Li₄NiMoO₆ (C2) by r2SCAN+U shifted to the HSE06 gap → zero-frequency electronic refractive index 2.18, clamped-ion dielectric permittivity ε(∞) 4.75, refractive index at 589 nm 2.29, optical anisotropy Δn in the long-wavelength limit 0.111, optical anisotropy Δn (589 nm) 0.145, Abbe number Vd 12
Rb₂NbSBr₅ (I4mm) by r2SCAN+rVV10 shifted to the HSE06 gap → zero-frequency electronic refractive index 2.09, clamped-ion dielectric permittivity ε(∞) 4.39, refractive index at 589 nm 2.26, optical anisotropy Δn in the long-wavelength limit 0.086, optical anisotropy Δn (589 nm) 0.075, direct absorption onset at α = 1 μm⁻¹ 2.68 eV
Ag8SeF6 (R-3) by r2SCAN shifted to the HSE06 gap → zero-frequency electronic refractive index 2.44, clamped-ion dielectric permittivity ε(∞) 5.96, refractive index at 589 nm 2.51, optical anisotropy Δn in the long-wavelength limit 0.018, optical anisotropy Δn (589 nm) 0.406, direct absorption onset at α = 1 μm⁻¹ 1.03 eV
KNO (C2/m) by r2SCAN shifted to the HSE06 gap → zero-frequency electronic refractive index 1.65, clamped-ion dielectric permittivity ε(∞) 2.72, refractive index at 589 nm 1.69, optical anisotropy Δn in the long-wavelength limit 0.447, optical anisotropy Δn (589 nm) 0.516, direct absorption onset at α = 1 μm⁻¹ 4.09 eV
C₁₃H₁₅BrO₃ (P2₁) by r2SCAN+rVV10 shifted to the HSE06 gap → zero-frequency electronic refractive index 1.71, clamped-ion dielectric permittivity ε(∞) 2.93, refractive index at 589 nm 1.75, optical anisotropy Δn in the long-wavelength limit 0.082, optical anisotropy Δn (589 nm) 0.095, Abbe number Vd 25
Na₃Sc₃NpSe₈ (R3̄m) by r2SCAN+rVV10 shifted to the HSE06 gap → zero-frequency electronic refractive index 2.49, clamped-ion dielectric permittivity ε(∞) 6.21, refractive index at 589 nm 2.73, optical anisotropy Δn in the long-wavelength limit 0.253, optical anisotropy Δn (589 nm) 0.387, direct absorption onset at α = 1 μm⁻¹ 2.48 eV
Ga(PHS₃)(SH) (P1) by r2SCAN+rVV10 shifted to the HSE06 gap → zero-frequency electronic refractive index 2.18, clamped-ion dielectric permittivity ε(∞) 4.76, refractive index at 589 nm 2.28, optical anisotropy Δn in the long-wavelength limit 0.157, optical anisotropy Δn (589 nm) 0.187, Abbe number Vd 16
Cs₂ZnGeTe₄ (I4̄2m) by r2SCAN+rVV10 shifted to the HSE06 gap → zero-frequency electronic refractive index 2.53, clamped-ion dielectric permittivity ε(∞) 6.42, refractive index at 589 nm 3.04, optical anisotropy Δn in the long-wavelength limit 0.275, optical anisotropy Δn (589 nm) 0.277, direct absorption onset at α = 1 μm⁻¹ 2.13 eV
CsCuTcBr₆ (P312) by r2SCAN+rVV10 shifted to the HSE06 gap → zero-frequency electronic refractive index 2.21, clamped-ion dielectric permittivity ε(∞) 4.88, refractive index at 589 nm 1.75, optical anisotropy Δn in the long-wavelength limit 0.423, optical anisotropy Δn (589 nm) 0.437, direct absorption onset at α = 1 μm⁻¹ 1.44 eV
UTeO₅ (uranyl tellurite) (Pbcm) by r2SCAN+rVV10 shifted to the HSE06 gap → zero-frequency electronic refractive index 2.11, clamped-ion dielectric permittivity ε(∞) 4.46, refractive index at 589 nm 2.17, optical anisotropy Δn in the long-wavelength limit 0.110, optical anisotropy Δn (589 nm) 0.128, Abbe number Vd 28 [expt.: UTeO5 (schmitterite, Pca21): refractive index = 2.05 (at 589 nm, middle principal value)]
Dy₄Zr₃O₁₂ (P1̄) by r2SCAN shifted to the HSE06 gap → zero-frequency electronic refractive index 1.99, clamped-ion dielectric permittivity ε(∞) 3.96, refractive index at 589 nm 2.02, optical anisotropy Δn in the long-wavelength limit 0.043, optical anisotropy Δn (589 nm) 0.046, Abbe number Vd 44
Hg₂ZnS₃ (Cmc2₁) by r2SCAN shifted to the HSE06 gap → zero-frequency electronic refractive index 2.63, clamped-ion dielectric permittivity ε(∞) 6.91, refractive index at 589 nm 2.76, optical anisotropy Δn in the long-wavelength limit 0.020, optical anisotropy Δn (589 nm) 0.031, direct absorption onset at α = 1 μm⁻¹ 1.30 eV
Cs3KZn2Cl8 (P-3m1) by r2SCAN+rVV10 shifted to the HSE06 gap → zero-frequency electronic refractive index 1.62, clamped-ion dielectric permittivity ε(∞) 2.63, refractive index at 589 nm 1.64, optical anisotropy Δn in the long-wavelength limit 0.030, optical anisotropy Δn (589 nm) 0.032, Abbe number Vd 48
Li₃InRh₂O₆ (C2/m) by r2SCAN shifted to the HSE06 gap → zero-frequency electronic refractive index 2.20, clamped-ion dielectric permittivity ε(∞) 4.84, refractive index at 589 nm 2.27, optical anisotropy Δn in the long-wavelength limit 0.202, optical anisotropy Δn (589 nm) 0.231, Abbe number Vd 21
Rb3NaU3S8 (R-3m) by r2SCAN+rVV10 shifted to the HSE06 gap → zero-frequency electronic refractive index 2.23, clamped-ion dielectric permittivity ε(∞) 4.97, refractive index at 589 nm 2.52, optical anisotropy Δn in the long-wavelength limit 0.375, optical anisotropy Δn (589 nm) 0.705, direct absorption onset at α = 1 μm⁻¹ 2.52 eV
GaCrRuO₆ (P4₂nm) by r2SCAN+U shifted to the HSE06 gap → zero-frequency electronic refractive index 3.05, clamped-ion dielectric permittivity ε(∞) 9.32, refractive index at 589 nm 4.00, optical anisotropy Δn in the long-wavelength limit 0.086, optical anisotropy Δn (589 nm) 0.713, direct absorption onset at α = 1 μm⁻¹ 1.90 eV
In₂IrO₆ (P4₂/mnm) by r2SCAN shifted to the HSE06 gap → zero-frequency electronic refractive index 2.85, clamped-ion dielectric permittivity ε(∞) 8.11, refractive index at 589 nm 2.15, optical anisotropy Δn in the long-wavelength limit 0.043, optical anisotropy Δn (589 nm) 0.224, direct absorption onset at α = 1 μm⁻¹ 1.42 eV
CaBi₂Ta₂O₉ (calcium bismuth tantalate) (C2/m) by r2SCAN shifted to the HSE06 gap → zero-frequency electronic refractive index 2.20, clamped-ion dielectric permittivity ε(∞) 4.82, refractive index at 589 nm 2.26, optical anisotropy Δn in the long-wavelength limit 0.102, optical anisotropy Δn (589 nm) 0.117, Abbe number Vd 26
C13H13NOS (Pc) by r2SCAN+rVV10 shifted to the HSE06 gap → zero-frequency electronic refractive index 1.82, clamped-ion dielectric permittivity ε(∞) 3.33, refractive index at 589 nm 1.88, optical anisotropy Δn in the long-wavelength limit 0.348, optical anisotropy Δn (589 nm) 0.397, Abbe number Vd 21
Cu₂O (dicopper oxide) (I4₁/amd) by r2SCAN shifted to the HSE06 gap → zero-frequency electronic refractive index 3.27, clamped-ion dielectric permittivity ε(∞) 10.7, refractive index at 589 nm 4.39, optical anisotropy Δn in the long-wavelength limit 0.330, optical anisotropy Δn (589 nm) 1.409, direct absorption onset at α = 1 μm⁻¹ 1.49 eV [expt.: Cu2O (Pn-3m): electronic permittivity = 6.46; Cu2O (cuprite, Pn-3m): refractive index = 2.849 (at 671 nm)]
AcP2O6Cl (C2/c) by r2SCAN shifted to the HSE06 gap → zero-frequency electronic refractive index 1.73, clamped-ion dielectric permittivity ε(∞) 2.98, refractive index at 589 nm 1.74, optical anisotropy Δn in the long-wavelength limit 0.031, optical anisotropy Δn (589 nm) 0.034, Abbe number Vd 61
BaSr₂Cr₂O₈ (C2) by r2SCAN+U shifted to the HSE06 gap → zero-frequency electronic refractive index 2.05, clamped-ion dielectric permittivity ε(∞) 4.19, refractive index at 589 nm 2.28, optical anisotropy Δn in the long-wavelength limit 0.086, optical anisotropy Δn (589 nm) 0.194, direct absorption onset at α = 1 μm⁻¹ 2.30 eV
Rb₂TiI₄Br₂ (C2/m) by r2SCAN+rVV10 shifted to the HSE06 gap → zero-frequency electronic refractive index 2.29, clamped-ion dielectric permittivity ε(∞) 5.23, refractive index at 589 nm 3.39, optical anisotropy Δn in the long-wavelength limit 0.105, optical anisotropy Δn (589 nm) 1.189, direct absorption onset at α = 1 μm⁻¹ 1.97 eV
C₁₇H₉F₄N (P1̄) by r2SCAN+rVV10 shifted to the HSE06 gap → zero-frequency electronic refractive index 1.85, clamped-ion dielectric permittivity ε(∞) 3.43, refractive index at 589 nm 1.93, optical anisotropy Δn in the long-wavelength limit 0.529, optical anisotropy Δn (589 nm) 0.640, Abbe number Vd 14